1. amorphous Na2Si2O5, one H2O molecule, at one cell's bottleneck, in a ring of 4 Na, 2 Si and 6 O atoms, centred 0.4 Å from the nearest atom of the undisturbed glass, closest contact H to O 1.60 Å, at the transition state: r2SCAN+rVV10 (remark: a learned potential made the glass; bonds of the glass change; for the intact gas, which may also react with the glass; a lower path may be missing) harmonic vibrational frequency of the guest's highest mode with the glass atoms frozen 3300 cm-1, harmonic vibrational frequency of the guest's 2nd highest mode with the glass atoms frozen 3290 cm-1, 3rd highest harmonic frequency of the guest (host atoms fixed) 1690 cm-1, harmonic wavenumber ν̃ of the 4th highest guest mode in a rigid glass matrix 860 cm-1, harmonic wavenumber ν̃ of the 5th highest guest mode in a rigid glass matrix 760 cm-1, harmonic wavenumber ν̃ of the 6th highest guest mode in a rigid glass matrix 720 cm-1
2. alpha-GaN, B at the Ga position paired with Fe at the Ga position (B_Ga–Fe_Ga), charge 0, spin 5/2, about C1 symmetry, nucleus: Ga with 4 N at 1.95 to 1.96 Å, 3.22 Å from the atom with the most spin: PBEsol on HSE06 geometries (remark: the isotropic part lacks core polarization) Fermi contact term for ⁶⁹Ga 10.1 MHz, Ga-69 dipolar hyperfine constant A_dip (A∥ = A_iso + 2A_dip) 1.17 MHz
3. gaseous Rh(CNMe), name: (methyl isocyanide)rhodium: G0W0@ωB97X-D3(BJ)//ωB97X-D3(BJ) (remark: not checked against measurements) binding energy of occupied level 1, counted from the highest, with levels of like energy grouped 6.3 eV, binding energy of occupied level 2, counted from the highest, with levels of like energy grouped 7.0 eV, binding energy of occupied level 3, counted from the highest, with levels of like energy grouped 7.5 eV, binding energy of occupied level 4, counted from the highest, with levels of like energy grouped 8.0 eV, binding energy of occupied level 5, counted from the highest, with levels of like energy grouped 8.7 eV, binding energy of occupied level 6, counted from the highest, with levels of like energy grouped 12.4 eV
4. surface-fluorinated α-Al₂O₃(0001), 10.2 F nm⁻², ligand transfer F* + BCl3 → Cl* + BFCl2, which hands Cl to a top Al atom (originally bonded to 2 O and 2 F; already with 2 Cl in place of as many F), 1.37 nm² slab cell: r2SCAN+rVV10 (remark: the ligand ends on another atom; the starting surface has a lower form) Cl···Al distance in the product between the atoms meant to bond 4.85 Å
5. zinc blende CdTe in F4̄3m, No. 216, Sb at the Cd position (Sb_Cd), net magnetization 1 μB (q = +2), 0 μB (q = +1): r²SCAN (remark: one charge would lose its carrier to a band; such values missed their lab check) structural relaxation energy of the q = +2 state from the atomic positions of the q = +1 state 0.16 eV, Huang–Rhys S of the final charge state +2 after a vertical transition at the geometry of charge state +1 12, effective vibrational energy ħΩ of the charge +2 state along the +2/+1 configuration coordinate 12 meV, structural relaxation energy of the q = +1 state from the atomic positions of the q = +2 state 0.20 eV, Huang–Rhys S of the final charge state +1 after a vertical transition at the geometry of charge state +2 15, effective vibrational energy ħΩ of the charge +1 state along the +2/+1 configuration coordinate 13 meV
6. wurtzite AlN in P63mc, Ru on Al's site, charge -1, spin 1, about C3v symmetry, nucleus: N with 3 Al at 1.86 Å and 1 Ru at 2.13 Å, 2.13 Å from the atom with the most spin: r2SCAN on HSE06 geometries (remark: the ground state is unsure) e²Qq/h (¹⁴N) 1.84 MHz, site spin magnetisation (Voronoi-cell integration) 0.009 electrons
7. Al(CH₃)Cl₂* on Al-terminated Ni₂Al₃(101̄1): r2SCAN+rVV10//rev-vdW-DF2 (remark: the same calculation in rev-vdW-DF2 missed its lab check) chemisorption or physisorption energy (negative if bound) -2.47 eV, formation energy w.r.t. Al(s) + CH₄(g) + HCl(g) + H₂(g) -4.02 eV
8. hydroxylated α-cristobalite SiO₂(101) (single silanols, 4.9 OH/nm²), band of the O-C stretch of CH3 bonded to O (2 modes per cell) at the reacting site after the step O-H* + Si(nPr)(OMe)3 → O-Si(nPr)(OMe)2* + MeOH, 1.6 nm² per periodic cell: r2SCAN+rVV10 (remark: such values missed their lab check in r2SCAN+rVV10; the product may have lower forms) harmonic wave number of the lowest-energy mode in the band 1086 cm-1, harmonic vibrational frequency of the band's highest mode 1097 cm-1